r²SCAN predicts that tetragonal CoNi2PdN in P4/mmm, No. 123 has a magnetization of 0.72 T and a spin polarisation at the Fermi level of -73 %.
r²SCAN predicts that SrNi2Rh in R-3m has a magnetization of 0.11 T and a spin polarisation at the Fermi level of -74 %.
r²SCAN gives tetragonal Ni6PdPt in P4/mmm, No. 123 a magnetization of 0.67 T and a spin polarisation at the Fermi level of -77 %.
r2SCAN+U predicts that rhombohedral Co2MnFe3(PO4)6 in R3, No. 146 has a magnetization of 0.14 T.
r²SCAN predicts that tetragonal Rb3CuF7 in P4/mbm, No. 127 has a magnetization of 0.007 T.
r2SCAN+U predicts that inverse spinel NiFe2O4 in Imma, No. 74 has a magnetization of 0.32 T. As measured, NiFe2O4 (trevorite, Fd-3m) has a saturation magnetisation of 0.339 T.
r²SCAN predicts that monoclinic Na3Rh2VS6 in C2/m, No. 12 has a magnetization of 0.11 T.
r²SCAN predicts that cubic ZrFe4Ir in F-43m, No. 216 has a magnetization of 1.51 T and a spin polarisation at the Fermi level of -41 %.
r2SCAN+U predicts that tetragonal ordered Ba0.2Sr0.8FeO3 in P4/mmm, No. 123 has a magnetization of 0.80 T and a spin polarisation at the Fermi level of 90 %.
r2SCAN+U predicts that triclinic Tl2CoNp3O12 in P-1, No. 2 has a magnetization of 0.22 T.
r²SCAN predicts that orthorhombic La2InSi in Amm2, No. 38 has a magnetization of 0.10 T and a spin polarisation at the Fermi level of 31 %.
r²SCAN gives orthorhombic Ba6AgSi2 in Immm, No. 71 a magnetization of 0.006 T and a spin polarisation at the Fermi level of -24 %.
r2SCAN+U+rVV10 predicts that rhombohedral CsCo2RhCl8 in R-3, No. 148 has a magnetization of 0.24 T.
r²SCAN gives Sc4AuC2As in P-6m2 a magnetization of 0.025 T and a spin polarisation at the Fermi level of 51 %.
r²SCAN gives monoclinic CoNi5Pt2 in C2/m, No. 12 a magnetization of 0.81 T and a spin polarisation at the Fermi level of -73 %.
r2SCAN+U predicts that rhombohedral Na2CaCoCl6 in R3, No. 146 has a magnetization of 0.15 T.
r²SCAN gives TiPtGa2 in Cmcm a magnetization of 0.090 T and a spin polarisation at the Fermi level of 38 %.
r²SCAN predicts that Cs3CuF7 in P4/mbm has a magnetization of 0.007 T and a spin polarisation at the Fermi level of -36 %.
r2SCAN+U gives monoclinic Na2CaPuBr8 in P2/m, No. 10 a magnetization of 0.12 T.
r2SCAN+rVV10 gives monoclinic TlAl2Br8 in C2/m, No. 12 a magnetization of 0.020 T and a spin polarisation at the Fermi level of 15 %.
r²SCAN predicts that Cs2RaZn3F12 in R-3m has a magnetization of 0.078 T and a spin polarisation at the Fermi level of -100 %.
r2SCAN+U predicts that Tutton salt Tl2Cu(SO4)2·6H2O has a magnetization of 0.035 T.
r2SCAN+rVV10 predicts that monoclinic K3GdCl6 in P2_1/c, No. 14 has a magnetization of 0.27 T.
r²SCAN gives cubic NbFe4In in F-43m, No. 216 a magnetization of 1.12 T and a spin polarisation at the Fermi level of 23 %.